Computed values

Fe1 Ir2 Mg1 [Fm-3m]
functional: r2SCAN meta-GGA
volume: 14 Å³/atom

Al8 O14 Sn1 [C2/m]
functional: r2SCAN meta-GGA
volume: 10 Å³/atom

C2 In1 Li1 [R-3m]
functional: r2SCAN meta-GGA
volume: 16 Å³/atom

Ca2MgCrO6 [P21/c]
functional: r2SCAN+U
volume: 11 Å³/atom

Hf1 Lu2 S6 Sn1 [C2/m]
functional: r2SCAN+rVV10
volume: 25 Å³/atom

NaAg3O4 [Pm-3n]
functional: r2SCAN meta-GGA
volume: 13 Å³/atom

Cs1 O1 Te2 Ti2 [P4/mmm]
functional: r2SCAN meta-GGA
volume: 26 Å³/atom

B2 Ca2 O10 Pb1 Y2 [P2₁/c]
functional: r2SCAN meta-GGA
volume: 12 Å³/atom